Computed values

PBEsol+D3(BJ) gives a (10-10)-oriented surface of MgSr2S3 (P-3m1) (d_slab = 14.0 Å) (remark: doubtful: it includes the strain energy of another functional's geometry) a surface energy of 1.20 J/m². PBEsol gives a thin film exposing the (10-10) face of Cu2RhSc3 (approximately 8 Å thick, {211} in cubic notation, with gold replacing the outermost copper) an average nearest-neighbor distance ⟨d_NN⟩ of 2.651 Å, a thickness between the outermost atoms of 6.550 Å and a distance from a substituent to the closest unsubstituted atom of the slab of 2.720 Å. TASK gives germanium incorporated on the boron sublattice (Ge_B) in Ca3BSbO3 (P63/mmc) (sublattice concentration 1/6) a total magnetization of the cell of 1 μ_B and a maximum atom-resolved spin moment of 0.255 μ_B. r2SCAN gives a (001)-oriented surface of Pd3V2 (Cmcm) (d_slab = 4.3 Å) a density of states N(E) averaged over approximately E_F ± 0.2 eV of 1.110 states/eV per atom.